Simulation summary

| Compound | Space group | System | Method | Remark | Result |
|---|---|---|---|---|---|
| YIn3N4 | C2/m | - | PBE | doubtful | directionally averaged hole effective mass (harmonic mean) 0.505 mₑ |
| Ca$_{3}$PCl$_{3}$ perovskite | - | +3.6% shear, axes [110] and [001] | PBEsol | - | lowest zone-centre optic mode frequency (negative when imaginary) 64.75 cm⁻¹; orientationally averaged electronic relative permittivity ε$_{r}$,∞ 4.640; directionally averaged long-wavelength refractive index 2.154 |
| orthorhombic ZrTi$_{3}$Si$_{4}$ | #25 | - | PBE | - | D(E) averaged from about 0.2 eV below to about 0.2 eV above E$_{F}$ 0.472 states/eV per atom |
| rhombohedral MoRu | #166 | - | r2SCAN | - | D(E) averaged from about 0.2 eV below to about 0.2 eV above E$_{F}$ 0.962 states/eV per atom; Fermi-surface average of v$_{F}$ 5.726 10⁵ m/s |
| Cd3ZnN | Pm-3m | - | PBE | without LO-TO splitting | highest phonon wavenumber at q = 0 (without LO–TO splitting) 346 cm⁻¹ |
| rhombohedral Hg$_{5}$S$_{3}$Se$_{2}$ | #160 | +2% biaxial (0001) strain at constant perpendicular cell length | PBEsol | - | ⟨d$_{NN}$⟩ 2.608 Å; minimum distance from Se to its nearest neighbors 2.663 Å; longest center-to-vertex distance in the Se coordination polyhedron 2.693 Å |
| tetragonal GeBiSbSe$_{4}$ | #119 | - | PBEsol | - | enthalpy of formation -0.20 eV atom⁻¹ |
| hexagonal K$_{6}$ZnTe$_{4}$ | #186 | - | PBE | - | length of lattice vector a 10.98 Å; unit-cell parameter c 8.476 Å; theoretical density 3.040 g cm⁻³; ⟨d$_{NN}$⟩ 3.179 Å; minimum distance from Zn to its nearest neighbors 2.756 Å; longest center-to-vertex distance in the Zn coordination polyhedron 2.756 Å |